Crystal & Symmetry & System & Method & Remark & Result \\
\hline
amorphous ternary oxide containing gallium and zinc in a mole ratio of 1 to 5 & - & Ga atom (bonded to 4 O; 2.80 Å from the defect) at an O vacancy holding two H (charge 0; as two H on metals; the missing O was bonded to 1 Ga and 3 Zn; nearest metals Ga at 1.6 Å, Zn at 2.1 Å, Zn at 2.2 Å, Zn at 3.0 Å and Zn at 3.5 Å) & r²SCAN & not checked against measurements; a learned potential made the glass; includes a lasting rearrangement of the glass; with the core hole its sign may differ & initial-state Ga 1s binding-energy shift (relative to its element's mean in the defect-free film) -0.20 eV; initial-state Ga 1s binding-energy shift (relative to the same atom without the defect) -0.05 eV \\
clean Ge(100)-p(2×2) surface with asymmetric dimers & - & S atom (bonded to H and C, and to Ge of the surface) of intact adsorbed MeSH, coverage = 0.78/nm2 & HSE06 ΔSCF on r²SCAN+rVV10 geometries & its lab check passed, but had no case like this; less sure, as electrons probably drifted into a level that the hole pulls down & core-level S 2p3/2 binding energy (from the vacuum level of the adsorbate-free surface, calibrated to one measured line) 169.08 eV \\
reaction Ni(iPr-amd)2* → Ni(CH3CH(CH3)NC(CH2)NCH(CH3)CH3)(iPr-amd)* + H* on Ni/Si-terminated NiSi(111) precovered with 3.9 Cl per nm² & - & 1.54 nm² cell, iPr-amd: N,N'-diisopropylacetamidinate & r²SCAN+rVV10//rev-vdW-DF2 & the same calculation in rev-vdW-DF2 missed its lab check on clean surfaces' barriers; the saddle has no imaginary mode on a rigid slab; the surface itself rearranges; the layer rearranges into a higher form than its reference, and a lower one may exist; the search may have missed a lower arrangement of the layer; the clean surface was searched harder than the layer; it binds differently on the clean surface & energy of the transition state less that on the clean surface, both relative to the gas 1.57 eV \\
Mg-substituted Pbca ZrO$_{2}$ (antipolar orthorhombic), Mg/(all cations) = 6.25%, compensating O vacancy site fraction = 3.12% & - & lattice-matched to the polar phase's (001) plane under +2% biaxial strain, own minimum-energy orientation, cation disorder from a single Zr$_{30}$Mg$_{2}$O$_{62}$ SQS & r²SCAN+rVV10 & - & volume per cation site 34.25 Å³; mean in-plane stress (positive if tensile) 6.1 GPa \\
one Ca adatom on free-standing monolayer 1H-MoS$_{2}$ with one Mo replaced by Nb & - & - & RPBE on r²SCAN+rVV10 geometries & the same calculation in r2SCAN+rVV10 missed its lab check & binding energy (at its deepest site, against the free atom, positive if bound) 2.52 eV; energy relative to the free atom (at the transition state for passing through) 5.45 eV; energy relative to an adatom on the pristine sheet (at its deepest site) -1.77 eV; energy relative to an adatom on the pristine sheet (at the transition state for passing through) 6.20 eV \\
amorphous In-Ga-Zn oxide (In:Ga:Zn = 1:3:2) & - & O atom (neighbours Ga at 1.84 Å (which has 4 O), Zn at 1.98 Å (4 O), Ga at 2.01 Å (5 O), Zn at 2.16 Å (5 O)), defect-free, quenched sample 6, 1 eV broadening, energy scale calibrated to ZnO's measured peak & LAK with a full core hole on r²SCAN geometries & not checked against measurements; a learned potential made the glass & peak cross-section of the O K-edge absorption (1st of 3 peaks) 1.43 Mb; peak cross-section of the O K-edge absorption (2nd of 3 peaks) 0.48 Mb; peak cross-section of the O K-edge absorption (3rd of 3 peaks) 0.44 Mb \\
amorphous InGaZnO_x (In/Ga/Zn molar ratio 3/1/1) & - & O atom (of a hydroxyl; neighbours In at 2.18 Å (which has 6 O), In at 2.21 Å (6 O), In at 2.44 Å (6 O); H at 0.994 Å; 0.99 Å from the defect) at interstitial H (charge +1; as a hydroxyl; nearest metals Zn at 2.2 Å, In at 2.4 Å, In at 2.6 Å, Ga at 2.6 Å and In at 2.9 Å) & LAK ΔSCF on r²SCAN geometries & a learned potential made the glass; without the cell's charged background, about 0.2 eV higher per unit of positive charge & core-level O 1s binding-energy shift (relative to its element's mean in the defect-free film) 1.30 eV \\
wurtzite gallium mononitride & - & $\mathrm{Mn_{Ga}}$–$\mathrm{Be_{Ga}}$ pair, charge +1, Cs symmetry, local vibrational mode: the 3rd highest of 3 found about its light atoms, in a phonon gap & r²SCAN & - & share of the mode's kinetic energy (on a nearby N) 0.42; share of the mode's kinetic energy (on the defect's Be) 0.31; share of the mode's kinetic energy (on an N 1.74 Å from the defect's Be, the higher in share of 2 such) 0.04; share of the mode's kinetic energy (on an N 1.74 Å from the defect's Be, the lower in share of 2 such) 0.03; share of the mode's kinetic energy (on an N 1.75 Å from the defect's Be) 0.02; angle of the motion from the c axis (for the defect's Be) 4 degrees \\
near-interface Sn_Ga plus H in an a-Al$_{2}$O$_{3}$/a-InGaZnO$_{4}$ stack & - & within non-crystalline InGaZnO$_{4}$, 2.5 Å from interface no. 2 & r²SCAN & one site in one model; a metastable level in HSE06; the glass itself may hold the carrier; includes a wider rearrangement of the stack; the same calculation in HSE06 missed its lab check & transition level above valence band of amorphous InGaZnO4 (+1/0) 0.95 eV \\
amorphous InGaZnO_x (In/Ga/Zn molar ratio 2/3/1) & - & Ga atom (bonded to 4 O at 1.80 to 1.93 Å), defect-free, melt-quenched sample 6 & LAK on r²SCAN geometries & such values missed their lab check; a learned potential made the glass & quadrupole coupling C_Q of ⁷¹Ga 29.0 MHz \\
α-cristobalite SiO2(101) with 4.9 single silanols per nm² & - & band of the bend of OH bonded to Si (mixed with the motion of the slab's own bonds; Si-O stretch of OH bonded to Si; the lower in wavenumber of 2 such; 2 modes per cell) at the reacting site after the step O-HfCl3* + HCOOH → O-HfCl2(O2CH)* + HCl (earlier: HfCl4 binds at O-H and loses Cl as HCl), 1.6 nm² cell & r²SCAN+rVV10 & such values missed their lab check in r2SCAN+rVV10; the product may have lower forms; less sure, as it couples to atoms that were held & harmonic wavenumber of the band's lowest mode 860 cm-1; harmonic wavenumber of the band's highest mode 870 cm-1 \\
Si(100)(2×1) with two F atoms per dimer (one on each Si) & - & etch step (*O)(*Si)(*SiF)SiF + HF(g) → (*O)(*Si)SiF2 + *SiHF (HF breaking the Si-Si dimer bond; O inserted in one of its back bonds), simulation cell of 1.18 nm² & transition-state theory on HSE06-D3(BJ)//r²SCAN+rVV10 with a ωB97M-V cluster correction & r2SCAN+rVV10 missed its lab check on barriers & log10 of the rate constant of crossing the barrier in s⁻¹ (from the adsorbed state, 25 °C) -15.7; log10 of the rate constant of crossing the barrier in s⁻¹ (from the adsorbed state, 250 °C) -3.7 \\
hexagonal lanthanum sesquioxide & P$\bar{3}$m1 & $\mathrm{Sr_{La}}$ center, overall spin moment 1 μB when the defect charge is 0, 0 μB when it is -1 & HISS & the same atoms are lower as another defect; such values missed their lab check & vertical emission energy if radiative (electron capture at charge 0) 3.70 eV \\
the reaction CoCp2* → Co(cyclo[CCHCHCHCH])(Cp)* + H* on Co/Si-terminated CoSi(100) precovered with 1.9 (Cp) per nm² & - & 1.56 nm² cell & harmonic transition-state theory on optB88-vdW//rev-vdW-DF2 & the same calculation in rev-vdW-DF2 missed its lab check on clean surfaces' barriers; may be too fast, as any rise to the separated fragments isn't counted & log10 of the forward rate constant in s⁻¹ (200 °C) 10.7; log10 of the forward rate constant in s⁻¹ (300 °C) 11.0; log10 of the forward rate constant in s⁻¹ (400 °C) 11.2 \\
amorphous In-Ga oxide (In:Ga = 2:1) & - & O atom (bonded to 3 In and 1 Ga; 3.70 Å from the defect) at interstitial H (charge -1; as H on metal; nearest metals In at 1.8 Å, Ga at 2.5 Å, Ga at 2.8 Å, Ga at 2.9 Å and Ga at 3.0 Å) & r²SCAN & such values missed their lab check; a learned potential made the glass; usually not the lowest form at this charge; includes a lasting rearrangement of the glass & quadrupole coupling C_Q of ¹⁷O 1.27 MHz; field-gradient asymmetry η 0.81 \\
OH/fluorinated rutile-GeO$_{2}$(110) (F_t 5.6 nm⁻², F_br 5.6 nm⁻²) & - & molecularly adsorbed at 0.93 per nm² & r²SCAN+rVV10 & not checked against measurements; depends on the slab's thickness & adsorption energy (negative if bound) -0.32 eV \\